DFT results

orthorhombic (Pca2_1) Hf0.5Zr0.5O2(001) ferroelectric capacitor with W(110) electrodes at zero bias, 8 cation planes thick, ordered alloy, bcc W strained to fit the film, abrupt single-domain model, polarization counted from cubic fluorite, with Sc in place of all the outermost cations and 1/2 O removed for each outermost cation at its top interface, polarized away from the top interface, at the interface that the polarization points toward; r2SCAN+rVV10 (remark: not checked against measurements); interplanar distance from the film's interfacial cation layer to the nearest electrode plane: 2.58 Å; intralayer buckling of the electrode's 1st layer: 0.34 Å; areal Bader charge density of the nearer half of the electrode: 0.06 e/nm²; average net Bader charge of the outermost O in the film: -1.26 e; maximum O–cation rumpling at the film's termination (positive for O outward): 0.94 Å
tetragonal (P4mm) PbZr0.5Ti0.5O3(001) sandwiched between short-circuited V(001) electrodes, 16 cation planes thick, ending in (Zr,Ti)O2 below and PbO above, ordered alloy, bcc V strained to fit the film, single domain, polarized toward the top interface, at the interface that the polarization points away from; r2SCAN+rVV10 (remark: not checked against measurements; the electrode is strained by up to 5.3%); interplanar distance from the film's interfacial cation layer to the nearest electrode plane: 2.36 Å; intralayer buckling of the electrode's 1st layer: 0.02 Å; areal Bader charge density of the nearer half of the electrode: 4.33 e/nm²; average net Bader charge of the outermost O in the film: -1.29 e; maximum O–cation rumpling at the film's termination (positive for O outward): 0.46 Å
a shorted capacitor of wurtzite Al0.67Sc0.33N (0001) between W(110) electrodes, 8 cation planes thick, ordered alloy with zigzag chains of the rarer cation, bcc W strained to fit the film, abrupt single-domain model, with 2/3 N added for each outermost cation at its top interface, polarized away from the top interface, at the interface that the polarization points toward; r2SCAN+rVV10 (remark: not checked against measurements; an electrode reconstructed); interplanar distance from the film's interfacial cation layer to the nearest electrode plane: 2.61 Å; intralayer buckling of the electrode's 1st layer: 0.36 Å; areal Bader charge density of the nearer half of the electrode: -3.58 e/nm²; average net Bader charge of the outermost N in the film: -2.21 e; maximum N–cation rumpling at the film's termination (positive for N outward): -0.27 Å
orthorhombic (Pca2_1) Hf0.5Zr0.5O2(111) ferroelectric capacitor with Ru(0001) electrodes at zero bias, 6 cation planes thick, ordered alloy, hcp Ru strained to fit the film, abrupt single-domain model, polarization counted from cubic fluorite, with Ta in place of the metal of the electrode's first plane at its top interface, polarized toward the top interface, at the interface that the polarization points away from; r2SCAN+rVV10 (remark: not checked against measurements; the film became distorted at an interface); interplanar distance from the film's interfacial cation layer to the nearest electrode plane: 2.86 Å; intralayer buckling of the electrode's 1st layer: 0.14 Å; areal Bader charge density of the nearer half of the electrode: 1.19 e/nm²; average net Bader charge of the outermost O in the film: -1.25 e; maximum O–cation rumpling at the film's termination (positive for O outward): 0.94 Å
short-circuited Rh(110)/Hf0.5Zr0.5O2(100)/Rh(110) capacitor with a tetragonal (P42/nmc) film, 8 cation planes thick, ordered alloy, clamped to the polar phase's lattice, pseudocubic indices, fourfold axis in the plane along the polar phase's long axis, fcc Rh strained to fit the film, abrupt single-domain model, at the narrower of its two interfaces; r2SCAN+rVV10 (remark: not checked against measurements; the film didn't stay uniform, so its phase and any polarization are only the starting ones; the film reconstructed here); interplanar distance from the film's interfacial cation layer to the nearest electrode plane: 2.69 Å; intralayer buckling of the electrode's 1st layer: 0.32 Å; areal Bader charge density of the nearer half of the electrode: 0.06 e/nm²; average net Bader charge of the outermost O in the film: -1.21 e; maximum O–cation rumpling at the film's termination (positive for O outward): 1.07 Å
tetragonal (P4mm) PbTiO3(001) sandwiched between short-circuited Ir(001) electrodes, 16 cation planes thick, ending in TiO2 below and PbO above, fcc Ir strained to fit the film, abrupt single-domain model, polarized away from the top interface, at the interface that the polarization points toward; r2SCAN+rVV10 (remark: not checked against measurements); interplanar distance from the film's interfacial cation layer to the nearest electrode plane: 1.92 Å; intralayer buckling of the electrode's 1st layer: 0.00 Å; areal Bader charge density of the nearer half of the electrode: -0.36 e/nm²; average net Bader charge of the outermost O in the film: -1.17 e; maximum O–cation rumpling at the film's termination (positive for O outward): -0.22 Å
short-circuited thin-film capacitor of (001)-oriented P4mm PbTiO3 contacted by the RuO2 planes of two SrRuO3(001) electrodes, 17 cation planes thick, ending in PbO, cubic perovskite SrRuO3 strained to fit the film, abrupt single-domain model, with Ca in place of all the outermost cations at its top interface, polarized toward the top interface, at the interface that the polarization points toward; r2SCAN+rVV10 (remark: not checked against measurements); interplanar distance from the film's interfacial cation layer to the nearest electrode plane: 1.58 Å; intralayer buckling of the electrode's 1st layer: 0.14 Å; areal Bader charge density of the nearer half of the electrode: -3.28 e/nm²; average net Bader charge of the outermost O in the film: -1.19 e; maximum O–cation rumpling at the film's termination (positive for O outward): -0.36 Å
orthorhombic (Pca2_1) ZrO2(001) ferroelectric capacitor with W(110) electrodes at zero bias, 8 cation planes thick, bcc W strained to fit the film, abrupt single-domain model, polarization counted from cubic fluorite, with 1 O added for each outermost cation at its top interface, polarized toward the top interface, at the interface that the polarization points away from; r2SCAN+rVV10 (remark: not checked against measurements); interplanar distance from the film's interfacial cation layer to the nearest electrode plane: 2.78 Å; intralayer buckling of the electrode's 1st layer: 0.23 Å; areal Bader charge density of the nearer half of the electrode: 3.06 e/nm²; average net Bader charge of the outermost O in the film: -1.26 e; maximum O–cation rumpling at the film's termination (positive for O outward): 1.38 Å
polar o-phase (Pca21) Hf0.5Zr0.5O2 (111) layer between two grounded Pt (111) contacts, 6 cation planes thick, ordered alloy, fcc Pt strained to fit the film, abrupt single-domain model, polarization counted from cubic fluorite, with Nb in place of all the outermost cations and 1/2 O added for each outermost cation at its top interface, polarized away from the top interface, at the interface that the polarization points toward; r2SCAN+rVV10 (remark: not checked against measurements; an electrode reconstructed); interplanar distance from the film's interfacial cation layer to the nearest electrode plane: 2.75 Å; intralayer buckling of the electrode's 1st layer: 0.35 Å; areal Bader charge density of the nearer half of the electrode: -1.82 e/nm²; average net Bader charge of the outermost O in the film: -1.24 e; maximum O–cation rumpling at the film's termination (positive for O outward): 0.81 Å
(001)-oriented polar orthorhombic Hf0.5Zr0.5O2 (space group Pca2_1) between short-circuited oxygen-terminated RuO2(100) electrodes, 6 cation planes thick, ordered alloy, rutile RuO2 strained to fit the film, abrupt single-domain model, polarization counted from cubic fluorite, polarity named as it started, at the interface that the polarization points away from; r2SCAN+rVV10 (remark: not checked against measurements; the film distorted out of its phase; the film reconstructed here); interplanar distance from the film's interfacial cation layer to the nearest electrode plane: 1.65 Å; intralayer buckling of the electrode's 1st layer: 0.39 Å; areal Bader charge density of the nearer half of the electrode: -1.25 e/nm²; average net Bader charge of the outermost O in the film: -1.09 e; maximum O–cation rumpling at the film's termination (positive for O outward): 1.41 Å
a shorted capacitor of wurtzite Al0.67Sc0.33N (0001) between Mo(110) electrodes, 8 cation planes thick, ordered alloy with zigzag chains of the rarer cation, bcc Mo strained to fit the film, abrupt single-domain model, with 1/3 N removed for each outermost cation at its top interface, polarized toward the top interface, at the interface that the polarization points toward; r2SCAN+rVV10 (remark: not checked against measurements); interplanar distance from the film's interfacial cation layer to the nearest electrode plane: 2.43 Å; intralayer buckling of the electrode's 1st layer: 0.41 Å; areal Bader charge density of the nearer half of the electrode: -3.66 e/nm²; average net Bader charge of the outermost N in the film: -2.21 e; maximum N–cation rumpling at the film's termination (positive for N outward): -0.33 Å
short-circuited RuAl(001)/Zn0.67Mg0.33O(0001)/RuAl(001) capacitor with a wurtzite film and Al-terminated electrodes, 8 cation planes thick, ordered alloy with zigzag chains of the rarer cation, CsCl-type RuAl strained to fit the film, abrupt single-domain model, at the interface that the polarization points away from; r2SCAN+rVV10 (remark: not checked against measurements; the electrode is strained by up to 5.9%); interplanar distance from the film's interfacial cation layer to the nearest electrode plane: 2.41 Å; intralayer buckling of the electrode's 1st layer: 0.05 Å; areal Bader charge density of the nearer half of the electrode: 6.45 e/nm²; average net Bader charge of the outermost O in the film: -1.54 e; maximum O–cation rumpling at the film's termination (positive for O outward): 0.64 Å
(001)-oriented polar orthorhombic Hf0.5Zr0.5O2 (space group Pca2_1) between short-circuited titanium-terminated TiN(111) electrodes, 8 cation planes thick, ordered alloy, rock-salt TiN strained to fit the film, abrupt single-domain model, polarization counted from cubic fluorite, with Zr in place of all the outermost cations at its top interface, polarized away from the top interface, at the interface that the polarization points toward; r2SCAN+rVV10 (remark: not checked against measurements; the film became distorted at an interface; the film reconstructed here); interplanar distance from the film's interfacial cation layer to the nearest electrode plane: 2.63 Å; intralayer buckling of the electrode's 1st layer: 0.20 Å; areal Bader charge density of the nearer half of the electrode: 5.88 e/nm²; average net Bader charge of the outermost O in the film: -1.42 e; maximum O–cation rumpling at the film's termination (positive for O outward): 1.53 Å
tetragonal (P4mm) PbTiO3(001) sandwiched between short-circuited Cu(001) electrodes, 16 cation planes thick, ending in TiO2 below and PbO above, fcc Cu strained to fit the film, abrupt single-domain model, polarized toward the top interface, at the interface that the polarization points toward; r2SCAN+rVV10 (remark: not checked against measurements; the electrode is strained by up to 8.7%); interplanar distance from the film's interfacial cation layer to the nearest electrode plane: 2.48 Å; intralayer buckling of the electrode's 1st layer: 0.19 Å; areal Bader charge density of the nearer half of the electrode: -0.82 e/nm²; average net Bader charge of the outermost O in the film: -1.18 e; maximum O–cation rumpling at the film's termination (positive for O outward): -0.39 Å
short-circuited metal-insulator-metal stack (metal: Pd(001), insulator: wurtzite AlN(0001)), 8 cation planes thick, fcc Pd strained to fit the film, abrupt single-domain model, at the interface that the polarization points toward; r2SCAN+rVV10 (remark: not checked against measurements); interplanar distance from the film's interfacial cation layer to the nearest electrode plane: 2.14 Å; intralayer buckling of the electrode's 1st layer: 0.02 Å; areal Bader charge density of the nearer half of the electrode: -6.33 e/nm²; average net Bader charge of the outermost N in the film: -2.34 e; maximum N–cation rumpling at the film's termination (positive for N outward): -0.60 Å
CoAl(110)/w-Ga0.67Sc0.33N(0001)/CoAl(110) heterostructure under short-circuit boundary conditions, 8 cation planes thick, ordered alloy with zigzag chains of the rarer cation, CsCl-type CoAl strained to fit the film, abrupt single-domain model, at the interface that the polarization points away from; r2SCAN+rVV10 (remark: not checked against measurements; the electrode is strained by up to 6.6%); interplanar distance from the film's interfacial cation layer to the nearest electrode plane: 2.53 Å; intralayer buckling of the electrode's 1st layer: 0.25 Å; areal Bader charge density of the nearer half of the electrode: 4.92 e/nm²; average net Bader charge of the outermost N in the film: -1.69 e; maximum N–cation rumpling at the film's termination (positive for N outward): 0.94 Å